| Formula | Case | Method | Remark | Result |
|---|---|---|---|---|
| gas-phase reaction MoO2(acac)2 + cyclo[NHSiH2NHSiH2] → MoO2(NHSiH2NHSiH2OC(CH3)(CHC(O)(CH3)))(acac) | second reactant: a molecular model of a silazane ring of two Si; surface modeled: silicon nitride; acac: acetylacetonate | ωB97X-D3(BJ) | a structure keeps a stray imaginary mode | bond distance d(Si–N) (reactant 2, reacting bond) 1.73 angstrom; Mayer bond order of the second reactant's reacting silicon–nitrogen bond 1.05; Hirshfeld charge q(Si) at the reaction centre of the second reactant 0.42 e |
| the third intermediate in the aqueous cleavage of the Si-N bond of SiF3-NHSiH3 (a cluster model of silicon nitride) by OH⁻ | 4 further explicit waters, etchant at 1 mol/L, associative path; at this point: adduct | B3LYP-D4/C-PCM | - | length of the Si–N bond to the leaving group 2.089 angstrom; new-bond length d(Si–O) 1.586 angstrom; angle subtended at the central atom by the added group and the leaving group 91 ° |
| second intermediate in the aqueous cleavage of the Si-N bond of Si(NHSiH3)2(NH2)-NHSiH3 (a cluster model of silicon nitride) by OH⁻ with N(CH3)4⁺ | 3 further explicit waters, etchant at 1 mol/L, its parts already together, associative path; at this point: adduct | B3LYP-D4/C-PCM | - | length of the Si–N bond to the leaving group 2.153 angstrom; new-bond length d(Si–O) 1.747 angstrom; angle subtended at the central atom by the added group and the leaving group 176 ° |